Calculated properties

| formula | symmetry | case | theory | remark | calculated VBM–CBM gap [eV] | expt. |
|---|---|---|---|---|---|---|
| ordered GaAs₀.₂₅P₀.₇₅ | No. 38 | - | HSE06 | - | 1.56 | GaAs0.25P0.75 (alloy, F-43m): band gap = 2.12 eV (300 K, indirect, single-crystal epitaxial film, optical measurement) |
| Ti₄PAsBiSb | No. 10 | +1.5% (001) biaxial strain | HSE06 | - | 0.00 | - |
| K₂ZrTeO₆ | No. 225 | - | WC | - | 2.10 | - |
| Ga₃B₂As₅ | No. 44 | - | HSEsol | - | 1.17 | - |
| Ti₂Pt₂GeSi | No. 115 | (001) in-plane biaxial strain of +2.4%, no out-of-plane cell relaxation | TPSS | - | 0.82 | - |
| In₃Ga₃Sb₂AsP₃ | No. 8 | - | r2SCAN | - | 0.31 | - |
| Sr₂Ag₂AsPO₈ | No. 38 | - | DD-RSH-CAM | - | 5.47 | - |
| MgCdH₂O₂F₂ | No. 6 | - | HSE06 | - | 4.72 | - |
| Rb2InScS4 | P2/m | on the lattice of Rb2YScS4 | r2SCAN | - | 1.83 | - |
| Cu₃As₂O₈ | No. 2 | - | vdW-DF-cx | not the ground state | 0.00 | - |
| GeTiO4 | Cc | -2% biaxial strain in the (100) plane | HSE12 | - | 6.86 | - |
| Sn₃PtS₄Se₂Te₂ | No. 1 | - | HSE06+D3(BJ) | - | 1.05 | - |
| SrLiZn | P4/nmm | on the lattice of SrMgZn | PBEsol | - | 0.00 | - |
| AlGaS₃ | No. 9 | - | HSE06 | - | 3.45 | - |
| Ge₂Si₃C₂ | No. 160 | at a pressure of 4 GPa | LDA | - | 0.00 | - |
| TlPbTeCl | No. 160 | - | DSH | - | 1.47 | - |